Calculated properties

Calculations on the reaction MoH(Cp)* → Mo(Cp)* + H* on Si-terminated Mo5Si3(110) with rev-vdW-DF2 yield a Mo-H bond length in the transition state (breaking bond) of 2.15 Å, a TS imaginary mode frequency with a frozen slab (absolute value) of 413 1/cm, a net charge on the adsorbate at the saddle point (Bader partitioning) of -0.01 e and a ZPE difference between transition state and initial state of -0.06 eV.